Calculated properties

With HSE06, we obtain for a lutetium atom occupying a hafnium lattice site in polar orthorhombic HfO₂ in Pca2₁ (remark: the host may rearrange around Lu_Hf(+1)) a total magnetic moment in charge state +1 of 2 Bohr magnetons.